[DFT-HSE06] K2TaNbO6 (I4mm) (remark: doubtful: it includes the strain energy of another functional's geometry): alloy formation enthalpy from the P4mm parent compounds KNbO3 and KTaO3 = 2.952 meV atom⁻¹